Computed values

formula	symmetry	method	E_vac − E_VBM at the G0W0 level [eV]	electron affinity χ at the G_0W_0 level [eV]	CBM energy above the H⁺/H₂ redox level at pH 7 (G₀W₀) [eV]	hole driving force for water oxidation (G0W0, pH 7) [eV]	G₀W₀ minimum band-edge margin for overall water splitting at neutral pH on the lowest-energy surface [eV]
tetragonal Ga2SnTe (110)	I-42d, tetragonal	band alignment in G0W0 (on r²SCAN's bands)	5.09	4.44	-0.42	-0.16	-0.42